Simulation summary

In the lab, Ni (phase not stated) shows a band gap of 0 eV (a metal, no gap). When Ni [Pm-3n] is calculated with WC, the calculated VBM–CBM gap is 0.00 eV. When intermetallic RuPb2 [I4/mcm] is calculated with r²SCAN-L, the E_form is 0.23 eV atom⁻¹. We ran r²SCAN+D3(BJ) on indium bismuth chloride (InBiCl6) [P312] (remark: without LO-TO splitting) and found that its top zone-centre optical mode is 263 1/cm. We ran MS-PBEl on BiLi2RbBr3Cl3 [P1] (-0.5% biaxial strain in the (100) plane) and found that its calculated VBM–CBM gap is 3.88 eV. We ran DFT-r2SCAN on K2RbTeH [P4/mmm] and found that its calculated VBM–CBM gap is 3.17 eV. When Ga5InBAs7 [R3m] is calculated with DFT-r2SCAN (remark: without LO-TO splitting), the top zone-centre optical mode is 625 1/cm. When KRhS2 [P-3m1] is calculated with DFT-HSE06, the E_form is -0.97 eV atom⁻¹. When copper silver silicide (Cu5AgSi) [P4/mmm] (on the lattice of Pd5AgSi) is calculated with DFT-PBEsol, the electronic density of states near the Fermi level (within about 0.2 eV) is 0.397 states/eV per atom.